Calculated properties

We ran r²SCAN ΔSCF on an O atom (of a hydroxyl; neighbours Zn at 2.04 Å (which has 4 O), Zn at 2.13 Å (4 O), Zn at 2.17 Å (5 O); H at 0.975 Å; 0.97 Å from the defect) at interstitial H (charge +1; as a hydroxyl; nearest metals Zn at 2.4 Å, Zn at 2.4 Å, Zn at 2.5 Å, Zn at 2.8 Å and Zn at 2.8 Å) in amorphous indium-zinc oxide (1:5 In:Zn) (remark: a learned potential made the glass; without the cell's charged background, about 0.2 eV higher per unit of positive charge) and found that its O 1s XPS binding energy shift vs. the mean over O atoms in the defect-free film is 1.64 eV.

When Ca on Al's site in wurtzite AlN (P63mc) (charge +1, spin 1, about Cs symmetry, nucleus: Ca with 5 N at 2.16 to 2.85 Å, part of the defect, 2.23 Å from the atom with the most spin) is calculated with PBEsol on HSE06 geometries (remark: the sign means little, as η is near 1), the eQV_zz/h for ⁴³Ca is -2.59 MHz.

We ran hybrid DFT (HSE06) on a Tc_Ge center in Ge-I (in its lowest form at each charge) and found that its formation energy relative to the unstrained crystal at -1.5% hydrostatic volume strain, charge -1, Fermi energy at the valence band edge is -9 meV, its formation energy relative to the unstrained crystal at +1.5% hydrostatic volume strain, charge -1, Fermi energy at the valence band edge is 9 meV, its E_f(ε) − E_f(0) for charge state q = -1 with E_F at the VBM, biaxial strain ε = -2% in the (001) plane, most favorable orientation is -128 meV, its E_f(ε) − E_f(0) for charge state q = -1 with E_F at the VBM, biaxial strain ε = +2% in the (001) plane, most favorable orientation is -170 meV, its E_form(ε = -1%) − E_form(ε = 0), uniaxial σ ∥ [110], q = -1, E_F = E_V, lowest-energy orientation is -73 meV and its E_form(ε = +1%) − E_form(ε = 0), uniaxial σ ∥ [110], q = -1, E_F = E_V, lowest-energy orientation is -41 meV.

When the nearest metal to an H on metal at an O vacancy holding one H (charge +1) in low-density a-InGaZnO₄ model with ρ = 4.75 g·cm⁻³ is calculated with LAK ΔSCF on r²SCAN geometries (remark: not checked against measurements; a learned potential made the glass; some sites include a lasting rearrangement of the glass), the intersite spread in the chemical shift of the Ga 2p photoelectron binding energy (1σ, restricted to the 13 sites where that atom is Ga) is 0.30 eV.

We ran hybrid DFT (HSE06) on interstitial hydrogen close to the interface between HfO₂ and GaN(0001) (0.1 Å into the GaN from interface 2, the N face, (000-1), of GaN against HfO2, bonded to 1 N at charge +1, bonded to 3 Hf at charge -1) (remark: one site in one model; shallow levels aren't counted; includes a wider rearrangement of the stack) and found that its stable defect charge at E_F − E_V = 0, with E_V that of GaN is 1 e and its stable charge state at the CBM of GaN is -1 e.

We ran HISS on a Cl_C center in zinc-blende SiC (net spin 1 μB at charge +2 and 0 μB at charge +1) (remark: such values missed their lab check) and found that its vertical emission energy for radiative capture of an electron by the defect in charge state +2 is 0.37 eV, its optical ionization energy (vertical) for electron detrapping from charge +1 is 0.62 eV, its photon energy of vertical emission on hole capture at charge +1, if radiative is 2.14 eV and its vertical photoionization energy for hole emission from charge state +2 is 2.39 eV.

We ran optB86b-vdW on r²SCAN geometries on Na dissolved in HfB₂ (hafnium boride) (P6/mmm) (rich limits set by the pure elements or spontaneous vacancies, ignoring other compounds) (remark: the same calculation in r2SCAN missed its lab check; may not be converged with the cell's size; this route is in doubt) and found that its activation energy for Hf-vacancy-mediated diffusion at equilibrium under Hf-rich conditions, referenced to the most stable site is 10.66 eV and its Q (V_Hf mechanism, equilibrium, B-rich, from the most stable site) is 7.54 eV.

We ran DFT (PBEsol) on the band of the antisymmetric N-H stretch of NH2 bonded to Si (the higher in wavenumber of 2 such; one mode per cell) at the reacting site before the step N-H* + Hf(NMe2)4 → N-Hf(NMe2)3* + HNMe2 on amorphous Si₃N₄ at surface coverages of 4.3 nm⁻² for NH₂ and 4.3 nm⁻² for NH (1.2 nm² cell) (remark: not checked against measurements; one small patch, and a learned potential made the glass; rough, from few k-points) and found that its I_IR per cell (in-plane, x + y) is 74 km/mol.

When the In_Ga–B_Ga center in wurtzite GaN (charge +1, C1 symmetry, local vibrational mode: the 2nd highest of 9) is calculated with DFT (r2SCAN), the ¹¹B→¹⁰B isotope shift of the harmonic frequency for the defect's B atom is 27.4 cm-1.

When perovskite SrHfO₃ with 1 Bi and 1 K co-substituted on the Sr site in 8 formula units (lowest arrangement found, stress-free, space group Pm, pseudocubic axes a ≤ b ≤ c, single domain at 0 K and fixed strain) is calculated with DFT-LDA (remark: the same calculation in r2SCAN+rVV10 missed its lab check; the cell is polar, so this may be a frozen ferroelectric's response), the smallest eigenvalue of the static dielectric tensor is 33.0, the middle eigenvalue of the static dielectric tensor is 37.4 and the ε_static (largest eigenvalue) is 42.9.

When the band of the rock of CH3 bonded to N (the 3rd highest in wavenumber of 4 such; one mode per cell) at the reacting site after the step SiMe3(NMe2) → SiMe3* + NMe2* on adsorbate-free Cu(100) (1.0 nm² cell) is calculated with rev-vdW-DF2 (remark: such values missed their lab check in r2SCAN+rVV10; the product may have lower forms), the harmonic frequency ω is 1063 cm-1.

When La-doped monoclinic ZrO₂ (P21/c) with La on 6.25% of cation sites and charge-compensating vacancies on 1.56% of O sites (clamped to the polar phase's (111) plane at +2% biaxial strain, in its own lowest orientation, one quasi-random Zr30La2O63 cell) is calculated with DFT (PBEsol) (remark: not checked against measurements), the relative energy (polar Pca2_1 film = 0) is -8.3 meV per formula unit.

We ran r²SCAN+rVV10 on a surface Ti atom (bonded to 5 N, and to Zn of the adsorbate; level with the adsorbate-free surface's top heavy atom; one of 2 alike) beside the adsorbed product of the step ZnEt2 → ZnEt* + Et* on bare (100) face of TiN (coverage 0.86 per nm²) (remark: the product may have lower forms) and found that its minimum bond distance r_min(Ti–N) is 2.07 Å, its longest Ti-N bond distance is 2.19 Å and its Ti–Zn bond length to the adsorbate is 2.56 Å.

We ran DFT (r2SCAN) on a Zn atom (bonded to 5 O; 2.54 Å from the defect) at an O vacancy (charge 0; the missing O was bonded to 3 Ga and 1 Zn; nearest metals Ga at 1.4 Å, Ga at 1.8 Å, Ga at 2.4 Å, Zn at 2.5 Å and Ga at 3.7 Å) in amorphous In-Ga-Zn-O (In:Ga:Zn = 1:4:1) (remark: such values missed their lab check; a learned potential made the glass) and found that its ⁶⁷Zn C_Q is -31.0 MHz and its electric-field-gradient (EFG) asymmetry η is 0.84.

When the polar Pca2₁ phase of HfO₂ doped with N on 3.12% of anion sites and compensated by vacancies on 1.56% of O sites ((001) film at 0% biaxial strain, Hf32O61N2 cell, uniform polarization reversal with oxygen crossing the cation planes, through Pbcm) is calculated with r²SCAN+rVV10, the transition-state volume per cation is 32.67 Å^3 and the calculated band gap (at the transition state) is 3.12 eV.

We ran DFT (r2SCAN) on Ar on Al's site near Al on Cu's site in Cu-Al compound CuAl₂ (I4/mcm) and found that its Ar offset from the closest perfect-lattice Al site is 0.46 Å.

We ran CCSD(T)//ωB97X-D3(BJ) on the metathesis reaction SiH(CH₃)₃ + SiH₄ → SiH₂(CH₃)₂ + SiH₃CH₃ in the gas phase (remark: not checked against measurements) and found that its 298 K activation enthalpy for the singlet channel measured from the separated-reactant asymptote is 296.1 kJ mol⁻¹.

When a surface O atom (bonded to Si, and to Mn of the adsorbate; 0.3 Å below the adsorbate-free surface's top heavy atom) beside the adsorbed product of the step O-Mn(EtCp)* + H2S → O-Mn(SH)* + EtCpH (earlier: Mn(EtCp)2 binds at O-H and loses EtCp as EtCpH) on SiO₂(101) (α-cristobalite, single SiOH: 4.9 nm⁻²) (coverage 0.61 per nm²) is calculated with PBEsol ΔSCF on r²SCAN+rVV10 geometries (remark: its lab check passed, but had no case like this; the product may have lower forms), the BE(O 1s) relative to E_vac of the surface prior to adsorption (single-line experimental calibration) is 536.06 eV and the O 1s chemical shift referenced to the substrate's own O 1s line is -1.88 eV.

We ran ωB97X-D3(BJ) on the reactant complex of the gas-phase ligand exchange Co(tmeda)Cl2 + Al(CH3)3 → Co(tmeda)(CH3)Cl + Al(CH3)2Cl (quartet; tmeda: tetramethylethylenediamine) and found that its Co-Cl bond length (bond that breaks during the reaction) is 2.27 Å, its Mayer bond index of the Co-Cl bond that the reaction cleaves is 0.67, its Al-C bond length (bond that breaks during the reaction) is 1.99 Å, its Mayer bond index of the Al-C bond that the reaction cleaves is 0.97, its Co–C distance (bond formed in the reaction) is 3.44 Å and its Co-C MBO (bond formed on reaction) is 0.04.

We ran DFT (r2SCAN) on Mn on the Si site at the coincidence interface between B20 CoSi(001) and O-terminated α-quartz SiO₂(0001) (substituting for Si 1.7 Å from the interface plane, one solute atom per 1.54 nm², matched at 8:7 surface cells, rotated by 0°, SiO2 strained by 2.9% and 1.8%) (remark: not checked against measurements; an idealized interface, with no sites tried inside the SiO2; the partner has distorted; r2SCAN probably overstates its magnetism; the host has moments that may be an artifact; the interface was relaxed in a higher electronic state) and found that its impurity segregation energy with respect to a substitutional lattice site in bulk CoSi (negative if bound) is -0.93 eV.

We ran r²SCAN with semicore states on an In atom (bonded to 6 O at 2.14 to 2.32 Å) in amorphous indium-gallium oxide (2:1 In:Ga) (defect-free, quenched sample 7) (remark: such values missed their lab check, which had only other elements; a learned potential made the glass; the sign means little, as η is near 1) and found that its ¹¹⁵In NMR quadrupolar coupling parameter C_Q is 154 MHz.

We ran DFT (r2SCAN) on O vacancy near the amorphous ZrO₂/amorphous Al₂O₃ interface (0.6 Å into the amorphous ZrO2 from interface 1, at a site bonded to 3 Zr) (remark: one site in one model; the glass itself may hold the carrier; not converged with the cell's size; a lower structure may be missing; the same calculation in HSE06 missed its lab check) and found that its Fermi level above the amorphous ZrO₂ VBM at which charge states +2 and +1 have equal formation energy is 3.22 eV.

When hafnium-site vanadium in HfSiO₄ (I4₁/amd) (charge 0, spin 1/2, about D2d symmetry, nucleus: Si with 4 O at 1.63 Å, 2.94 Å from the atom with the most spin, mean of 2 alike) is calculated with r²SCAN on HSE06 geometries (remark: the isotropic part lacks core polarization), the isotropic hyperfine interaction with the ²⁹Si nucleus is -2.93 MHz and the A_dip(²⁹Si) (A∥ = A_iso + 2A_dip) is -0.68 MHz.

We ran RPBE on r²SCAN geometries on a Ge_Al center in Sc-Al compound ScAl (Pm3̄m) (remark: not checked against measurements) and found that its Ge impurity formation energy, referenced to bulk Ge and bulk Al is -0.08 eV.

We ran r²SCAN+rVV10 on Co_n (n = 4) on bare rutile-phase TiO₂(110) (lowest form found, unreacted with the surface) (remark: this method missed its lab check; an atom lies within the surface; includes the cost of raising sunken adatoms to the surface; depends on the slab's thickness) and found that its average adatom–adatom binding energy per atom of the cluster, isolated-adatom reference (positive = attractive) is -0.12 eV.

When the etch step (*Ge)(*Si)(*SiF)SiF + F(g) → (*Ge)(*SiF)SiF2 + *Si• (F• breaking the Si-Si back bond; Ge in place of one of the site's Si neighbours) on Si(100)-(2×1), with one F on each dimer atom (1.18 nm² cell) is calculated with r²SCAN+rVV10 (remark: not checked against measurements), the E_rxn (product minus isolated reactants) is -3.74 eV.

We ran r²SCAN+rVV10 on a zero-bias MIM junction of FE Hf₀.₅Zr₀.₅O₂(001) (Pca2_1) with W(110) on both sides (8 cation planes thick, ordered alloy, bcc W strained to fit the film, abrupt single-domain model, polarization counted from cubic fluorite, with Nb in place of the metal of the electrode's first plane at its top interface, polarized toward the top interface, planes counted from the interface that the polarization points away from) (remark: not checked against measurements) and found that its average cation charge from Bader analysis in cation layer 7 is 2.66 e and its average cation charge from Bader analysis in cation layer 8 is 2.16 e.

When manganese diffusing by the vacancy mechanism in W (Pm3̄n) (on W's site, paired with a vacancy of W) is calculated with PBEsol on r²SCAN geometries (remark: the same calculation in r2SCAN missed its lab check on differences between solutes), the diffusion activation energy at the equilibrium vacancy concentration is 6.51 eV and the E_a for diffusion at constant c_v is 2.76 eV.

We ran DFT (r2SCAN) on the tetragonal P42/nmc phase of ZrO₂ with 3.12% of the O sublattice left vacant without charge compensation (clamped to the polar phase's (001) plane at -2% biaxial strain, in its own lowest orientation, Zr32O62 cell) (remark: not checked against measurements) and found that its median of the three pseudocubic lattice parameters is 5.126 Å.

When a Ni_Ge center in rutile GeO₂ (P4₂/mnm) is calculated with DD-RSH-CAM (remark: this method missed its lab check), the most positive thermodynamically stable charge state is 2 e and the minimum stable charge q_min is -2 e.

We ran LDA on r²SCAN+rVV10 geometries on a free-standing (001) film of 6 cation layers cut from monoclinic (P21/c) ZrO2 (2×1 cell, bare, doped with 1 La for Zr and 1 interstitial H per 54 Å² cell, dopants in the outermost cation layer) (remark: the same calculation in r2SCAN+rVV10 missed its lab check) and found that its segregation energy E_seg relative to the centre of the film (negative if favourable) is -1.999 eV per La.

We ran DD-r²SCAN on an Oᵢ center in beta-Ga₂O₃ (C2/m) (net spin 1 μB at charge -1 and 0 μB at charge -2, in a metastable form at charge -2) (remark: one charge is never the lowest (negative U); such values missed their lab check) and found that its optical ionization energy (vertical) for electron detrapping from charge -2 is 3.91 eV.